According to HSE06, Hf_Zr–V_O in monoclinic ZrO2 (No. 14) (remark: at or just beyond a band edge in HSE06) has a (-2/-1) double acceptor level above the valence band of 5.28 eV and a (-2/-1) double acceptor level below the conduction band of -0.07 eV.
At the HSE06 level, La on Ba's site in BaY2Si2O7F2 (P-1) shows a (-3/-2) triple acceptor level above the valence band of 6.92 eV and a (-3/-2) triple acceptor level below the conduction band of 0.01 eV.
At the DD-RSH-CAM level, V_Y in LaYZn2As2O2 (No. 99) shows a (-1/0) acceptor level above the valence band of 0.01 eV, a (-1/0) acceptor level below the conduction band of 1.77 eV, a (-2/-1) double acceptor level above the valence band of 0.06 eV, a (-2/-1) double acceptor level below the conduction band of 1.72 eV, a (-3/-2) triple acceptor level above the valence band of 0.13 eV and a (-3/-2) triple acceptor level below the conduction band of 1.65 eV.
According to HSE06, F_O in zircon-type ScVO4 (No. 141) (remark: further charges may be stable) has a (0/+1) donor level above the valence band of 3.02 eV and a (0/+1) donor level below the conduction band of 1.22 eV.
According to HSE06, Br on Se's site in TeSe5 (C2) (site 4c at 0.11 0.61 0.34) has a (0/+1) donor level above the valence band of 0.76 eV, a (0/+1) donor level below the conduction band of 0.62 eV, a (-1/0) acceptor level above the valence band of 0.96 eV and a (-1/0) acceptor level below the conduction band of 0.42 eV.
According to r2SCAN+rVV10 with HSE06 band edges, H_i in SrCaP2 (No. 189) has a (-1/+1) transition level above the valence band of 0.18 eV and a (-1/+1) transition level below the conduction band of 0.95 eV.
According to HSE06, O_As–V_As in ZB GaAs (remark: the host may rearrange around O_As–v_As(0); O_As–v_As(-2) can rearrange into a lower defect; the host may rearrange around O_As–v_As(-2); O_As–v_As can rearrange into a lower defect) has a (-2/0) transition level above the valence band of 1.18 eV and a (-2/0) transition level below the conduction band of 0.17 eV.
At the DD-RSH-CAM level, I_Se in Sn3GeSe4 (No. 6) (site 1a at 0.4 0 0.25) shows a (0/+1) donor level above the valence band of 0.87 eV and a (0/+1) donor level below the conduction band of 0.00 eV.
At the HSE06 level, As_Se in PtTeSe4 (No. 12) (site 4i at 0.38 0 0.09) shows a (-1/0) acceptor level above the valence band of 0.00 eV and a (-1/0) acceptor level below the conduction band of 0.43 eV.
At the HSE06 level, F_O in BaAlNbO5 (No. 15) (site 8f at 0.2 0.43 0.9) (remark: further charges may be stable) shows a (0/+1) donor level above the valence band of 4.02 eV and a (0/+1) donor level below the conduction band of 0.46 eV.
At the r2SCAN with HSE06 band edges level, Cl_F in hexagonal tungsten bronze-type AlF3 (site 16h at 0.18 0.11 0.53) shows a (+1/+2) double donor level above the valence band of 1.26 eV, a (+1/+2) double donor level below the conduction band of 9.00 eV, a (0/+1) donor level above the valence band of 2.36 eV and a (0/+1) donor level below the conduction band of 7.90 eV.
At the DD-RSH-CAM level, V_S in C8H7KO2S (No. 14) (remark: further charges may be stable) shows a (+1/+2) double donor level above the valence band of 2.15 eV, a (+1/+2) double donor level below the conduction band of 3.90 eV, a (0/+1) donor level above the valence band of 2.55 eV and a (0/+1) donor level below the conduction band of 3.50 eV.